Simulation summary

Within r2SCAN+rVV10, the reaction [CH3O]* + Mo(CO)6 → [CH3O]Mo(CO)5* + CO at a full inhibitor layer of trimethoxy(propyl)silane (bound by Si(nPr)(OMe)3 → SiC5H13O2* + CH3O*; 1.7 per nm²) on bare TiN(100) (1.78 nm² cell) (remark: not checked against measurements; an unconfirmed saddle) is found to have a ΔE‡ relative to the separated reactants of 0.39 eV and a reaction barrier from the adsorbed state of 1.03 eV. Within ωB97M-V//r2SCAN+rVV10, the reaction O-H* + LaCp3 → O-La(C5H5)2* + CpH (LaCp3 = tris(cyclopentadienyl)lanthanum) at a full inhibitor layer of (dimethylamino)trimethylsilane (bound by SiMe3(NMe2) + H* → SiC3H9* + C2H7N; 2.8 per nm²) on amorphous SiO2 with 4.1×10¹⁴ OH/cm² (1.45 nm² supercell) (remark: not checked against measurements; a spectator ligand has slipped on or left its metal; one patch of a glass that a learned potential made; the slab has a lower form) is found to have a ΔE‡ relative to the separated reactants of 2.16 eV, an inhibitor-induced shift in transition-state energy (inhibited minus uninhibited surface, each at its best site) of 2.96 eV and a reaction energy to the adsorbed products, relative to the separated reactants of 1.49 eV. Within rev-vdW-DF2//r2SCAN+rVV10, the reaction Zr(NMe2)4 → Zr(NMe2)3* + NMe2* (Zr(NMe2)4 = tetrakis(dimethylamido)zirconium) at a full inhibitor layer of aniline (bound by aniline → C6H6N* + ½ H2; 2.7 per nm²) on bare W(110) surface (1.48 nm² supercell) (remark: not checked against measurements; an unconfirmed saddle) is found to have a ΔE‡ relative to the separated reactants of 1.32 eV, a reaction barrier from the adsorbed state of 2.17 eV and an inhibitor-induced shift in transition-state energy (inhibited minus uninhibited surface, each at its best site) of 4.48 eV. The reaction N-H* + Ru(tmm)(CO)3 → N-Ru(CO)3(tmm·H)* (Ru(tmm)(CO)3 = tricarbonyl(trimethylenemethane)ruthenium) on aminated monoclinic HfO2(001), with 3.8 bridging NH2 and 3.8 bridging OH per nm² (1.06 nm² cell) was studied in r2SCAN+rVV10 (remark: this method missed its lab check on barriers; the slab has a lower form), where its ΔE‡ relative to the separated reactants equals 0.91 eV. The reaction Ru(acac)3 → Ru(acac)2* + acac* (Ru(acac)3 = tris(acetylacetonato)ruthenium) at a full inhibitor layer of (dimethylamino)trimethylsilane (bound by SiMe3(NMe2) → SiC5H14N* + ½ H2; 1.9 per nm²) on bare Ru(0001) surface (1.57 nm² supercell) was studied in r2SCAN+rVV10 (remark: not checked against measurements; from a constrained structure, not a true saddle; the inhibitors move aside, over an unknown barrier), where its ΔE‡ relative to the separated reactants equals 2.84 eV, its reaction barrier from the adsorbed state equals 3.75 eV and its inhibitor-induced shift in transition-state energy (inhibited minus uninhibited surface, each at its best site) equals 6.84 eV.